Simulation summary

When V_O near the interface of amorphous Al2O3 deposited on monolayer WSe2 (at a depth of 2.1 Å in amorphous Al2O3 from interface 2, 3-fold coordinated by Al) is calculated with r2SCAN+rVV10 (remark: one site in one model; shallow levels aren't counted), the equilibrium defect charge for any Fermi-level position within the band gap of monolayer WSe2 is 0.00 e.